Calculated properties

Compound & System & Theory & Remark & Lower-bound log₁₀ uptake-rate ratio, oxidised Mo/SiO2, at 250 °C & Lower-bound log₁₀ uptake-rate ratio, oxidised Mo/SiO2, at 350 °C & Upper limit of log10 of the uptake rate on oxidised Mo over that on SiO2 at 250 °C & Upper limit of log10 of the uptake rate on oxidised Mo over that on SiO2 at 350 °C \\
\hline
Mo native oxide (a-MoO3 model, OH density 4.1 nm⁻²) versus a-SiO2 (OH density 4.1 nm⁻²) & initial uptake of tricarbonyl(trimethylenemethane)ruthenium after the inhibitor trimethoxy(propyl)silane (100 Pa; a full layer wherever it stays), precursor supplied at 10 Pa & transition-state theory on r2SCAN+rVV10 (no better than guessing on published processes) & this method missed its lab check on sticking probabilities; first steps on ideal surfaces, not a film's selectivity; one patch of a glass that a learned potential made; the limits are for a further step that takes 1 s or no time; the reference surface relaxed to a lower form; the slab has a lower form; this approach missed its lab check on selectivity; uptake on oxidised Mo is rough & 1.4 & -0.6 & 2.9 & 5.3 \\